## α-quartz SiO2(10-10) with 7.6 vicinal silanols per nm², etch step (*O)2SiF2 + HF(g) → (*O)SiF3 + *OH (HF breaking the Si-O back bond, with a neighbouring group of the surface as the proton's relay; once the site has reacted with 1 HF), 1.31 nm² cell
r²SCAN+rVV10 results
zero-point contribution to the activation barrier measured from the adsorbed reactant: -0.01 eV
transition-state ZPVE relative to that of the separated reactants: 0.07 eV
change in zero-point energy upon adsorption, before reaction: 0.08 eV
zero-point energy correction to the reaction energy relative to the separated reactants: 0.09 eV

## β-Si3N4(0001) with 6.0 Si-H and 6.0 NH per nm², etch step (*N)2(*NH)SiH + HF(g) + NH3(g) → (*N)2SiHF···*NH2 + NH3(g) (HF adding across the Si-N back bond (to *NH), with NH3 as the proton's relay), supercell cross-section 1.50 nm²
r²SCAN+rVV10 results
zero-point contribution to the activation barrier measured from the adsorbed reactant: 0.00 eV
transition-state ZPVE relative to that of the separated reactants: 0.16 eV
ΔE_ZPE (coadsorption of both molecules, before reaction): 0.16 eV
ZPE contribution to the overall reaction energy (reactants and products both separated): 0.17 eV

## (111) face of germanium capped with hydrogen atoms, reaction SiH3CH3(g) + H* → SiH2CH3* + H2(g) (exchange with a surface group; the two bonds swap partners) at a surface Ge atom, periodic surface cell, 1.25 nm²
r²SCAN+rVV10 results
ZPE contribution to the surface reaction barrier Ea, referenced to the adsorbed reactant: -0.05 eV
change in the transition-state energy on including ZPE, versus separated reactants: -0.02 eV
change in zero-point energy on adsorption, before reaction: 0.02 eV
ΔE_ZPE of the overall reaction, from separated reactants to separated products: -0.10 eV

## otherwise H-covered Si(001)-2×1, reaction SiH3Cl(g) → SiH2Cl* + H* (dissociative adsorption) at neighbouring atoms of two dimers in one row (bare Si and bare Si), 2.36 nm² cell
r²SCAN+rVV10 results
ZPE contribution to the surface reaction barrier Ea, referenced to the adsorbed reactant: -0.03 eV
change in the transition-state energy on including ZPE, versus separated reactants: -0.02 eV
change in zero-point energy on adsorption, before reaction: 0.01 eV
ZPE correction to the reaction energy, separated reactants → product: 0.04 eV